AlNi2Y (P4/mmm, #123) | GGA-PBEsol | formation energy: -0.42 eV/atom
BaRa3F8 (Pm-3m) | optB88-vdW (remark: doubtful: it includes the strain energy of another functional's geometry) | formation energy: -4.05 eV/atom
MgTi (P-6m2) | r2SCAN+rVV10 | computed band gap: 0.00 eV
N3Cl (Cmc21, #36), at 8 GPa | HSE06+D3 | lowest optical phonon at the zone centre (negative if imaginary): 98.30 cm⁻¹